DFT results

We ran DFT (r2SCAN) on the point defect Cu_Cd in chalcopyrite cadmium tin arsenide [I-42d, tetragonal] (1 in 8) and found that its lattice constant a is 6.071 Å, its lattice constant c is 12.06 Å, its mean distance from the doped site to its 4 nearest neighbours is 2.412 Å and its change in volume per atom is -2.282 %.
We ran HSEsol on tetragonal GaTaSc [P4/nmm, tetragonal] and found that its density of states within about 0.4 eV of the Fermi level is 0.367 states/eV per atom.
We ran N12 on the point defect Hf_Yb (20-fold site) in monoclinic Al₂CuYb [C2/m, monoclinic] (1 in 9) and found that its density of states within about 0.4 eV of the Fermi level is 0.436 states/eV per atom.
When a 2D slab of monoclinic Mn₂TiS₆ [C2/m, monoclinic] (2 layers) is calculated with r²SCAN+rVV10, the largest spin moment on one atom is 3.064 μB.
We ran rMGGAC on B4C2SeS [I-4] and found that its median energy of the optical transitions is 7.933 eV.
We ran TM on the (10-10) surface plane of trigonal Zr₂HfC₃ [P-3m1, trigonal] (14.2 Å film) (remark: doubtful: it includes the strain energy of another functional's geometry) and found that its surface energy is 4.05 J/m2.
When the point defect Li_Zn (site 3 of 3) in monoclinic Zn₆Sr₅ [C2/m, monoclinic] (1 in 18) is calculated with DFT (r2SCAN), the density of states within about 0.4 eV of the Fermi level is 0.802 states/eV per atom.
We ran hybrid DFT (HSE06) on the (010) surface plane of monoclinic ordered InP₀.₂₅As₀.₇₅ [Cm, monoclinic] (10.7 Å film) and found that its ionization potential is 5.34 eV.
When the (010) surface plane of orthorhombic AlZnZr₂ [Amm2, orthorhombic] (8.4 Å film) is calculated with DFT (LDA) (remark: doubtful: it includes the strain energy of another functional's geometry), the surface energy is 1.91 J/m2.
When the (110) surface plane of tetragonal Zr₄HfC₄N [I4/mmm, tetragonal] (9.3 Å film) is calculated with DFT (r2SCAN), the work function is 3.48 eV.
We ran EAM (force field) on tetragonal PtZr₂Mg [P4mm, tetragonal] and found that its shear modulus (Hill average) is 21.55 GPa, its Young's modulus (Hill average) is 60.64 GPa, its elastic constant C11 is 123.1 GPa, its elastic constant C12 is 95.32 GPa, its elastic constant C13 is 108.4 GPa and its elastic constant C33 is 110.4 GPa.
When the point defect Au_Pd in monoclinic Pd₂Sc₂Ge [C2/c, monoclinic] (1 in 12) is calculated with optB88-vdW (remark: doubtful: it includes the strain energy of another functional's geometry), the substitution energy is 0.34 eV.
When the (11-20) surface of Sr2TeBr2 [P-3m1] (7.1 Å film) is calculated with hybrid DFT (HSE06), the mean distance to the nearest neighbour is 3.022 Å, the distance between the film's outermost nuclei is 4.883 Å and the shortest distance between two atoms is 2.932 Å.
We ran DFT (r2SCAN) on the neutral point defect V_Hg in orthorhombic HgNa₂Br₄ [Cmmm, orthorhombic] (28-atom cell, from the pure elements) and found that its formation energy is 3.52 eV.
When the neutral point defect V_La in monoclinic Cu₂LaMgSi₂ [C2/m, monoclinic] (24-atom cell, from the pure elements) is calculated with MS-PBEl (remark: doubtful: it includes the strain energy of another functional's geometry), the formation energy is 4.62 eV.
We ran rVV10 on the point defect As_S (site 8 of 8) in triclinic ordered Hf₀.₅Zr₀.₂₅Ti₀.₂₅S₂ [P1, triclinic] (1 in 16) (remark: doubtful: it relaxed to a cell whose proportions differ from the given one's by over 8%) and found that its substitution energy is 2.70 eV.
We ran HISS on the (100) surface plane of orthorhombic yttrium(III) telluride [Fddd, orthorhombic] (8.6 Å film) (remark: doubtful: it includes the strain energy of another functional's geometry) and found that its surface energy is 0.71 J/m2.
When the point defect Cl_S (site 1 of 8) in trigonal NbZrHf₂S₈ [P3m1, trigonal] (1 in 32) is calculated with r²SCAN+D3(BJ), the substitution energy is 0.00 eV.
When tetragonal AuLaBa₂ [P4mm, tetragonal] is calculated with hybrid DFT (HSE06) (remark: doubtful: it includes the strain energy of another functional's geometry), the formation energy is -0.32 eV/atom.
When the neutral point defect V_N (next to 1 Mo and 5 Ta) in monoclinic AlMoTa₂N₂ [P2₁/m, monoclinic] (24-atom cell) is calculated with HISS, the density of states within about 0.4 eV of the Fermi level is 0.235 states/eV per atom.
When monoclinic Au₇Pd₅ [C2/m, monoclinic] is calculated with EAM (force field), the volume is 16.1 Å³/atom.
When the (11-20) surface plane of rhombohedral Cu₄Co₃ [R3m, rhombohedral] (6.2 Å film) is calculated with DFT (r2SCAN), the density of states within about 0.2 eV of the Fermi level is 0.523 states/eV per atom, the spin polarisation near the Fermi level is -43.01 % and the largest spin moment on one atom is 2.116 μB.
When the (010) surface of NbCoGe [Pnma] (7.4 Å film) is calculated with DFT (r2SCAN), the surface energy is 2.62 J/m2.
When the point defect Cr_Al (6-fold site) in sillimanite (Al₂SiO₅) (1 in 8) is calculated with TASK, the net spin moment of the cell is 2.996 μB and the largest spin moment on one atom is 3.028 μB.